Calculated properties

OH-terminated α-cristobalite SiO2(101) with 4.9 OH nm⁻² as single silanols, reaction O-SiH2(SiH3)* + NH3 → O-SiH2(NH2)* + SiH4 (co-reactant's ligand exchange; following O-H* + Si3H8 → O-SiH2(SiH3)* + SiH4; the grafted Si is bonded to one O of the surface), in-plane supercell area of 1.63 nm²; transition-state theory on HSE06-D3(BJ)//r²SCAN+rVV10 (remark: r2SCAN+rVV10 missed its lab check on barriers; a higher saddle may lie on the way); log10 of the number of barrier crossings per second per free site from the gas at 1 Torr and 100 °C -10.0; log10 of the number of barrier crossings per second per free site from the gas at 1 Torr and 200 °C -7.5; log10 of the number of barrier crossings per second per free site from the gas at 1 Torr and 300 °C -5.8; log10 of the number of barrier crossings per second per free site from the gas at 1 Torr and 400 °C -4.7; common logarithm of the rate coefficient in s⁻¹ for reaction from the adsorbed state at T = 100 °C -9.2; common logarithm of the rate coefficient in s⁻¹ for reaction from the adsorbed state at T = 200 °C -4.7